DFT results

compound; symmetry; system; functional; remark; result
Ga2Fe5Mn5; C2/m; molybdenum replacing iron (MoFe) (next to 3 Fe, 3 Ga and 6 Mn), Mo doping level: 10%; DFT-PBEsol; doubtful; "near-Fermi-level density of states (DOS, window half-width ≈ 0.4 eV) 0.978 states/eV per atom; spin polarisation of the electronic states near the Fermi level 7.80 %; M_tot per cell 14.45 μB; largest atomic spin magnetic moment 1.862 μB"
AlAg7; C2/m; -; BEEF-vdW; -; near-Fermi-level density of states (DOS, window half-width ≈ 0.4 eV) 0.290 states/eV per atom
Al6CuPt2; Immm; neutral platinum-on-copper antisite defect (PtCu), 36-atom supercell; EV93; -; near-Fermi-level density of states (DOS, window half-width ≈ 0.4 eV) 0.392 states/eV per atom
Ga2Ir3La3; Cmcm; -; r²SCAN+D3(BJ); -; near-Fermi-level density of states (DOS, window half-width ≈ 0.4 eV) 0.621 states/eV per atom
SnGe5Si5C; Cm; -; DFT (r2SCAN); -; "near-Fermi-level density of states (DOS, window half-width ≈ 0.4 eV) 0.101 states/eV per atom; excess enthalpy over a mechanical mixture of Cm Sn6Si5C and Cm Ge6Si5C 44.57 meV/atom"
Ca3Au8Si3; P-1; neutral Si vacancy (5-fold site), 28-atom cell; HISS; -; near-Fermi-level density of states (DOS, window half-width ≈ 0.4 eV) 0.269 states/eV per atom
VTi7C4; R3m; neutral titanium vacancy defect (Va_{Ti}) (site 1 of 3), 24-atom supercell; optPBE-vdW; -; near-Fermi-level density of states (DOS, window half-width ≈ 0.4 eV) 0.702 states/eV per atom
Pt3ZrCa2Ge4; P-4m2; -; TPSS; -; near-Fermi-level density of states (DOS, window half-width ≈ 0.4 eV) 0.453 states/eV per atom
Sr3CaFe4O12; P4/mmm; neutral O vacancy (site 2 of 3), 40-atom cell; DFT-PBEsol; -; "near-Fermi-level density of states (DOS, window half-width ≈ 0.4 eV) 0.287 states/eV per atom; spin polarisation of the electronic states near the Fermi level -40.63 %; largest atomic spin magnetic moment 2.789 μB"
V5S8 (pentavanadium octasulfide); C2/m; scandium replacing vanadium (Sc_{V}) (site 1 of 3), 1-in-10 replacement; DFT (r2SCAN); -; "near-Fermi-level density of states (DOS, window half-width ≈ 0.4 eV) 0.441 states/eV per atom; spin polarisation of the electronic states near the Fermi level 4.90 %; M_tot per cell 10.09 μB; largest atomic spin magnetic moment 1.786 μB"
Cu4LaAsP2; P4/nmm; neutral copper interstitial (Cu_{i}), 32-atom supercell; vdW-DF-C09; -; near-Fermi-level density of states (DOS, window half-width ≈ 0.4 eV) 0.164 states/eV per atom
ZrPtNi4; F-43m; -; DFT (r2SCAN); -; "near-Fermi-level density of states (DOS, window half-width ≈ 0.4 eV) 1.010 states/eV per atom; GH 105.1 GPa; Young's modulus (Voigt–Reuss–Hill average) 272.2 GPa; second-order elastic constant C11 352.2 GPa; second-order elastic constant C12 155.7 GPa; second-order elastic constant C44 109.9 GPa"
hexagonal tantalum heminitride; P-31m; lithium replacing tantalum (LiTa), 1-in-18 replacement; HSEsol; -; near-Fermi-level density of states (DOS, window half-width ≈ 0.4 eV) 0.237 states/eV per atom
Sn3Mg4Ca; P4/mmm; cadmium replacing magnesium (CdMg), Cd doping level: 6.25%; r²SCAN+SOC; -; near-Fermi-level density of states (DOS, window half-width ≈ 0.4 eV) 0.202 states/eV per atom
ZnAu2Ni; P4/mmm; neutral zinc vacancy defect (VZn), 32-atom supercell; HISS; doubtful; near-Fermi-level density of states (DOS, window half-width ≈ 0.4 eV) 0.226 states/eV per atom
TiCoPtCu; Pmmm; -; DFT (r2SCAN); -; near-Fermi-level density of states (DOS, window half-width ≈ 0.4 eV) 0.391 states/eV per atom
Ti3ZrHf2N6; P3m1; -; optPBE-vdW; -; near-Fermi-level density of states (DOS, window half-width ≈ 0.4 eV) 0.332 states/eV per atom
RuFe4Si7; I4/mmm; middle impurity pair; r²SCAN+SOC; -; "near-Fermi-level density of states (DOS, window half-width ≈ 0.4 eV) 0.494 states/eV per atom; M_tot per cell 3.606 μB; largest atomic spin magnetic moment 0.790 μB; magnitude of the largest atomic orbital magnetic moment 0.056 μB"
Pt3TeSSe4; P3m1; chlorine replacing selenium (ClSe) (site 4 of 4), 1-in-16 replacement; rVV10; -; near-Fermi-level density of states (DOS, window half-width ≈ 0.4 eV) 0.339 states/eV per atom
Hf3Ta2NbC6; P-1; -; rev-vdW-DF2; -; near-Fermi-level density of states (DOS, window half-width ≈ 0.4 eV) 0.276 states/eV per atom
InNi3RuSi7; Cmc21; dopants far apart; vdW-DF-cx; -; near-Fermi-level density of states (DOS, window half-width ≈ 0.4 eV) 0.289 states/eV per atom
Re3HfS4Te4; R3m; neutral tellurium-on-rhenium antisite defect (TeRe), 24-atom supercell; DFT (r2SCAN); -; near-Fermi-level density of states (DOS, window half-width ≈ 0.4 eV) 0.431 states/eV per atom
Pt3RhSc3; R-3; palladium replacing rhodium (PdRh) (14-fold site), 1-in-4 replacement; hybrid DFT (HSE06); -; near-Fermi-level density of states (DOS, window half-width ≈ 0.4 eV) 0.383 states/eV per atom
Y3Sc2Sb3; P63/mcm; -; DFT (r2SCAN); -; near-Fermi-level density of states (DOS, window half-width ≈ 0.4 eV) 0.763 states/eV per atom
MoCo5; R-3c; neutral Mo vacancy, 36-atom cell; DFT (r2SCAN); -; "near-Fermi-level density of states (DOS, window half-width ≈ 0.4 eV) 0.982 states/eV per atom; spin polarisation of the electronic states near the Fermi level -48.23 %; M_tot per cell 46.05 μB; largest atomic spin magnetic moment 1.948 μB"
Bi2In4SeS; F222; -; DFT (r2SCAN); -; "near-Fermi-level density of states (DOS, window half-width ≈ 0.4 eV) 0.294 states/eV per atom; excess enthalpy over a mechanical mixture of I41/amd In2BiSe and I41/amd In2BiS 1.784 meV/atom"
CrNi6Sb; P4/mmm; neutral H interstitial, 32-atom cell; r²SCAN+rVV10; -; "near-Fermi-level density of states (DOS, window half-width ≈ 0.4 eV) 0.921 states/eV per atom; spin polarisation of the electronic states near the Fermi level 30.55 %; M_tot per cell 12.32 μB; largest atomic spin magnetic moment 2.651 μB"
Mo3Rh; Pm-3n; -; DFT (r2SCAN); -; "near-Fermi-level density of states (DOS, window half-width ≈ 0.4 eV) 1.127 states/eV per atom; GH 104.3 GPa; Young's modulus (Voigt–Reuss–Hill average) 278.2 GPa; second-order elastic constant C11 510.3 GPa; second-order elastic constant C12 164.1 GPa; second-order elastic constant C44 73.33 GPa"
ZrHf3Se7Te; P3m1; neutral selenium vacancy defect (VSe) (site 5 of 7), 36-atom supercell; HSEsol; -; near-Fermi-level density of states (DOS, window half-width ≈ 0.4 eV) 0.255 states/eV per atom
Al4RhIr3; I4/mmm; lead replacing aluminum (PbAl), 1-in-16 replacement; DFT (r2SCAN); -; near-Fermi-level density of states (DOS, window half-width ≈ 0.4 eV) 0.241 states/eV per atom
mitrofanovite Pt3Te4; -; molybdenum replacing platinum (MoPt) (next to 3 Pt and 3 Te), 1-in-12 replacement; DFT-PBEsol; -; near-Fermi-level density of states (DOS, window half-width ≈ 0.4 eV) 0.376 states/eV per atom
GaZr3N2; P63/mmc; phosphorus replacing nitrogen (PN), 1-in-12 replacement; hybrid DFT (HSE06); -; near-Fermi-level density of states (DOS, window half-width ≈ 0.4 eV) 0.339 states/eV per atom